| Formula | Space group | Case | Functional | Density of states within about 0.4 eV of the Fermi energy [states/eV per atom] |
|---|---|---|---|---|
| ordered Zr₀.₅Ti₀.₅N | P4/mmm, tetragonal | neutral Ti monovacancy, 32-atom host supercell | DFT-LDA | 0.389 |
| TiTaMo₄ | Amm2, orthorhombic | - | GGA-PBE | 0.717 |
| LaYNi₂C₄ | Pmm2, orthorhombic | - | GGA-PBE | 0.375 |
| Ta2Se | P4/nmm | Ti substituting for Ta (8-fold site), 1 in 16 | r2SCAN+D3(BJ) | 0.476 |